Calculated properties

Calculations on the band of the antisymmetric N-C stretch of CH3 bonded to N (mixed with the rock of CH3 bonded to N; the lower in wavenumber of 2 such; one mode per cell) at the reacting site after the step O-Mo(NMe2)3* → O-MoH(NMe2)2* + MeN=CH2 (earlier: Mo(NMe2)4 binds at O-H and loses NMe2 as HNMe2) on α-cristobalite SiO2(101) surface with 4.9 single silanol groups per nm² (1.6 nm² cell) with r2SCAN+rVV10 (remark: not checked against measurements; the product may have lower forms) yield an integrated IR absorption intensity per cell, polarised along the surface normal of 3.6 km/mol.